{"formula": "CaAu2Zn3", "sg": "C2/m", "xc": "r2SCAN", "mean Ca Bader volume [Å³]": 14.9, "mean Au Bader volume [Å³]": 28.3, "mean Zn Bader volume [Å³]": 15.2}
{"formula": "tantalum molybdenum boride TaMo2B4", "sg": "Immm, #71", "xc": "r2SCAN", "mean Ta Bader volume [Å³]": 10.9, "mean Mo Bader volume [Å³]": 12.8, "mean B Bader volume [Å³]": 8.0}
{"formula": "hafnium iron silicide HfFeSi", "sg": "P-62m, #189", "xc": "r2SCAN", "mean Hf Bader volume [Å³]": 13.2, "mean Fe Bader volume [Å³]": 13.6, "mean Si Bader volume [Å³]": 17.5}
{"formula": "francium cobalt manganese sulfide Fr2CoMnS4", "sg": "Fddd, #70", "xc": "r2SCAN+rVV10", "mean Fr Bader volume [Å³]": 41.5, "mean Co Bader volume [Å³]": 11.7, "mean Mn Bader volume [Å³]": 11.4, "mean S Bader volume [Å³]": 32.2}
{"formula": "strontium indium ruthenium oxide Sr6InRu2O12", "sg": "C2/m, #12", "xc": "r2SCAN", "mean Sr Bader volume [Å³]": 16.9, "mean In Bader volume [Å³]": 10.4, "mean Ru Bader volume [Å³]": 9.8, "mean O Bader volume [Å³]": 14.2}
{"formula": "Ta-Rh-Sn compound TaRh9Sn2", "sg": "P4/mmm, #123", "xc": "r2SCAN", "mean Ta Bader volume [Å³]": 11.9, "mean Rh Bader volume [Å³]": 15.4, "mean Sn Bader volume [Å³]": 14.2}
{"formula": "LaAu2Al2", "sg": "I4/mmm", "xc": "r2SCAN", "mean La Bader volume [Å³]": 22.4, "mean Au Bader volume [Å³]": 32.5, "mean Al Bader volume [Å³]": 8.9}
{"formula": "LaPuNBr3", "sg": "C2/m", "xc": "r2SCAN+rVV10", "mean La Bader volume [Å³]": 21.0, "mean Pu Bader volume [Å³]": 20.9, "mean N Bader volume [Å³]": 16.9, "mean Br Bader volume [Å³]": 35.3}
{"formula": "BaFe(PO4)(OH)", "sg": "P212121, #19", "xc": "r2SCAN+U", "mean Ba Bader volume [Å³]": 23.2, "mean Fe Bader volume [Å³]": 10.9, "mean H Bader volume [Å³]": 1.8, "mean P Bader volume [Å³]": 2.8, "mean O Bader volume [Å³]": 14.5}
{"formula": "ZrMn2Al10", "sg": "Cmcm", "xc": "r2SCAN", "mean Zr Bader volume [Å³]": 16.5, "mean Mn Bader volume [Å³]": 24.4, "mean Al Bader volume [Å³]": 13.6}
{"formula": "C10H16O2", "sg": "Cc, #9", "xc": "r2SCAN+rVV10", "mean C Bader volume [Å³]": 7.7, "mean H Bader volume [Å³]": 6.2, "mean O Bader volume [Å³]": 16.3}
{"formula": "BeCdSn2As4", "sg": "I-4", "xc": "r2SCAN+rVV10", "mean Be Bader volume [Å³]": 2.8, "mean Cd Bader volume [Å³]": 22.3, "mean Sn Bader volume [Å³]": 24.6, "mean As Bader volume [Å³]": 31.1}